[rev-vdW-DF2//r²SCAN+rVV10] pristine (100) surface of TiC, (dimethylamino)trimethylsilane adsorbed, cell footprint 1.21 nm² (remark: not checked against measurements): molecular E_ads, negative for exothermic adsorption = -0.95 eV
[optB88-vdW//r²SCAN+rVV10] pristine (100) surface of TiN, bis(tert-butylimido)bis(dimethylamido)molybdenum adsorbed on a full inhibitor layer of trimethoxy(propyl)silane (bound by Si(nPr)(OMe)3 → SiC5H13O2* + CH3O*; 1.7 per nm²), cell footprint 1.78 nm² (remark: not checked against measurements; its electronic state is in doubt): molecular E_ads, negative for exothermic adsorption = -0.95 eV
[optB88-vdW//r²SCAN+rVV10] amorphous Al2O3 with 7.2 OH/nm², benzoic acid adsorbed, cell footprint 1.11 nm² (remark: not checked against measurements; includes a surface proton's move; one patch of a glass that a learned potential made; the slab has a lower form): molecular E_ads, negative for exothermic adsorption = -1.62 eV
[rev-vdW-DF2//r²SCAN+rVV10] bare (111) face of copper, ethanol adsorbed, cell footprint 0.88 nm² (remark: this method missed its lab check on desorption): molecular E_ads, negative for exothermic adsorption = -0.46 eV
[HSE06-D3(BJ)//r²SCAN+rVV10] NH2/NH-terminated amorphous Si3N4 (4.3 NH2/nm², 4.3 NH/nm²), bis(ethylcyclopentadienyl)ruthenium adsorbed on a full inhibitor layer of 2,2,6,6-tetramethyl-3,5-heptanedione (enol) (bound by Hthd + NH2* → C11H19O2* + NH3; 1.7 per nm²), less one molecule per cell,, cell footprint 1.16 nm² (remark: not checked against measurements; crowded by its periodic images; one patch of a glass that a learned potential made; the reference layer relaxed to a lower form; the slab has a lower form): molecular E_ads, negative for exothermic adsorption = -1.06 eV
[optB88-vdW//r²SCAN+rVV10] bare (110) face of tungsten, bis(ethylcyclopentadienyl)ruthenium adsorbed on a full inhibitor layer of bis(dimethylamino)dimethylsilane (bound by SiMe2(NMe2)2 → SiC4H12N* + C2H6N*; 1.3 per nm²), cell footprint 1.48 nm² (remark: not checked against measurements): molecular E_ads, negative for exothermic adsorption = -0.90 eV
[rev-vdW-DF2//r²SCAN+rVV10] 4H-SiC(0001), with one OH on each top Si atom, RuO4 adsorbed, 0.98 nm² cell (remark: not checked against measurements; an electron probably moves on adsorption; on the hexagonally stacked one of this polytype's two terraces): molecular E_ads, negative for exothermic adsorption = -0.27 eV
[ωB97M-V//r²SCAN+rVV10] amorphous HfO2 with 6.7 OH per nm², H2O adsorbed on a full inhibitor layer of butylphosphonic acid (bound by BuPO3H2 + OH* → PC4H10O3* + H2O; 3.3 per nm²), 1.19 nm² cell (remark: r2SCAN+rVV10 missed its lab check on layers' densities and losses; includes a rearrangement of the surface; one patch of a glass that a learned potential made): molecular E_ads, negative for exothermic adsorption = -0.82 eV
[optB88-vdW//r²SCAN+rVV10] bare Ru(0001), RuO4 adsorbed on a full inhibitor layer of (dimethylamino)trimethylsilane (bound by SiMe3(NMe2) → SiC5H14N* + ½ H2; 1.9 per nm²), 1.57 nm² cell (remark: not checked against measurements; the inhibitors move aside, over an unknown barrier): molecular E_ads, negative for exothermic adsorption = -2.37 eV
[ωB97M-V//r²SCAN+rVV10] amorphous SiO2 with 4.1 OH/nm², (cyclopentadienyl)trimethoxohafnium adsorbed on a full inhibitor layer of acetic acid (bound by AcOH + OH* → C2H3O2* + H2O; 3.4 per nm²), cell footprint 1.45 nm² (remark: not checked against measurements; one patch of a glass that a learned potential made; the slab has a lower form): molecular E_ads, negative for exothermic adsorption = -0.93 eV
[optB88-vdW//r²SCAN+rVV10] amorphous Si2N2O with 1.7 NH2, 3.4 OH and 3.4 NH per nm², SiHCl3 adsorbed, 1.18 nm² cell (remark: not checked against measurements; includes a surface proton's move; one patch of a glass that a learned potential made; the slab has a lower form): molecular E_ads, negative for exothermic adsorption = -0.60 eV
[rev-vdW-DF2//r²SCAN+rVV10] amorphous TiO2 with 4.1 OH/nm², HfCl4 adsorbed on a full inhibitor layer of aniline (bound by aniline + OH* → C6H6N* + H2O; 2.7 per nm²), less one molecule per cell,, cell footprint 1.46 nm² (remark: not checked against measurements; one patch of a glass that a learned potential made): molecular E_ads, negative for exothermic adsorption = -2.06 eV